First-principles data

Calculations on orthorhombic AlGa4InAs6 (space group Pmm2, #25) (in the InGa4AlP6 lattice) with DFT-PBEsol yield a calculated minimum direct band gap of 1.054 eV.